First-principles data

PBEsol run on α-Ti (space group No. 194) (remark: doubtful) finished: ⟨v_F⟩ = 2.541 10⁵ m/s
LDA run on monoclinic Ga4B3P7 (space group No. 8), +1.5% [001] uniaxial strain finished: computed E_g^dir = 0.621 eV
r²SCAN run on Sc4AlN5 (space group I4/mmm) finished: m_e* = 0.25 m0
MACE-MPA-0 (machine-learned potential) run on orthorhombic AgRh (space group No. 65) finished: heat of formation = 0.3 eV/atom
PBE+D3(BJ) run on rhombohedral TiPbBr6 (space group No. 146) finished: directionally averaged hole effective mass (harmonic mean) = 1.333 m0, G_H = 6.25 GPa, modulus of elasticity (Hill average) = 16.14 GPa, C11 = 23.89 GPa, C12 = 12.82 GPa
GW (G₀W₀@PBEsol) run on Ga3AlP4 (space group Amm2), at 3 GPa finished: computed energy gap = 2.1 eV
AM05 run on trigonal MoW2N3 (space group No. 156) finished: near-Fermi-level density of states (DOS, window half-width ≈ 0.4 eV) = 0.659 states/eV per atom
MEAM (force field) run on tetragonal NiFe2Co (space group No. 99) finished: G_H = 66.22 GPa, modulus of elasticity (Hill average) = 177.8 GPa, C11 = 304.5 GPa, C12 = 96.33 GPa, C13 = 159.8 GPa, C33 = 248.4 GPa